PBE predicts that neutral v_Ti in ZrTiN₂ [R3̄m, No. 166] (28-atom cell) has a mean radial displacement of the defect's first coordination shell (positive outward) of 0.111 Å and a largest displacement of a host atom of 0.120 Å.

PBE+D3(BJ) gives the (10-10) surface of MgZn5O6 [P31m] (9.9 Å film) (remark: doubtful: it includes the strain energy of another functional's geometry) an E_surf of 1.19 J/m^2.